Simulation summary

DFT-HSE06 run on AgGa3AsPSe2 [Pmm2], 1 + 1 superlattice finished: volume = 23.3 Å^3/atom